r2SCAN meta-GGA run on tetragonal LaScPt2Cu (I-4m2, No. 119) finished: mean interband ε2 from 800 to 2500 nm = 37
r2SCAN meta-GGA run on orthorhombic IrPdB (Fdd2, No. 43) finished: mean interband ε2 from 800 to 2500 nm = 48
r2SCAN meta-GGA run on monoclinic Ba3Au2Sn4 (C2/m, No. 12) finished: mean interband ε2 from 800 to 2500 nm = 21
r2SCAN meta-GGA run on hexagonal HfNiIr (P6_3/mmc, No. 194) finished: mean interband ε2 from 800 to 2500 nm = 23
r2SCAN meta-GGA run on monoclinic Au6Al2Sn (C2/m, No. 12) finished: mean interband ε2 from 800 to 2500 nm = 51
r2SCAN meta-GGA run on orthorhombic Mg2Pd5Pt (Pbam, No. 55) finished: mean interband ε2 from 800 to 2500 nm = 35
r2SCAN meta-GGA run on tetragonal Rh5Zn (P4/mmm, No. 123) finished: mean interband ε2 from 800 to 2500 nm = 83
r2SCAN meta-GGA run on tetragonal Mg2Rh4AlGe (P4/mmm, No. 123) finished: mean interband ε2 from 800 to 2500 nm = 22
r2SCAN meta-GGA run on hexagonal ScMgAu2Si2 (P-6m2, No. 187) finished: mean interband ε2 from 800 to 2500 nm = 15
r2SCAN meta-GGA run on Sc2InAl (Pmmm) finished: mean interband ε2 from 800 to 2500 nm = 29
r2SCAN meta-GGA run on orthorhombic MgRu2Al10 (Cmcm, No. 63) finished: mean interband ε2 from 800 to 2500 nm = 38
r2SCAN meta-GGA run on Sc4Ir2Au (R-3m) finished: mean interband ε2 from 800 to 2500 nm = 25